First-principles data

Within PET-OMat-S (machine-learned potential), In3AlP2As2 (space group Fmm2, orthorhombic) (Amm2 atomic arrangement with 50% mixed pairs) is found to have a mean atomic volume of 26.3 Å³ per atom.